Crystal & Space group & Theory & VBM-referenced center of mass of the occupied Cl 3p partial DOS [eV] \\
\hline
K2WBr2Cl4 & I4/m & r2SCAN+U+rVV10 & -2.45 \\